Simulation summary

Crystal; Symmetry; Method; Total magnetic moment per atom [μB per atom]
Y2Zr3Si4; P41212; DFT-r2SCAN; 0.00
Lu2TiO5; Cmcm; HSE06+D3; 0.00
Ti2ReB2; P4/mbm; DFT-r2SCAN; 0.00
AlVO4 (aluminum orthovanadate); P-1; r2SCAN+U; 0.00